Computed values

r2SCAN+U with independent particles and HSE06's gap predicts that FeAlTiO5 (iron aluminum titanium oxide) in Cmc2_1, No. 36 (gap: HSE06, wavelength: 589, thickness: 500) has an absorption coefficient at 589 nm of 0.00 per μm, a limiting solar efficiency of a film 500 nm thick of 0.1 %, an electronic permittivity by independent particles of 4.27 and a Abbe number of 21.1.
r2SCAN+U with independent particles and HSE06's gap gives TiV2O4 (titanium vanadium oxide) in Fd-3m, No. 227 (gap: HSE06, wavelength: 589, thickness: 30) an absorption coefficient at 589 nm of 0.00 per μm, a limiting solar efficiency of a film 30 nm thick of 11.08 % and an electronic permittivity by independent particles of 6.14.
r2SCAN+U with independent particles and HSE06's gap gives MgNi4O8 (magnesium nickel oxide) in R-3m, No. 166 (gap: HSE06, wavelength: 589, thickness: 500) an absorption coefficient at 589 nm of 0.01 per μm, a limiting solar efficiency of a film 500 nm thick of 9.6 % and an electronic permittivity by independent particles of 6.59.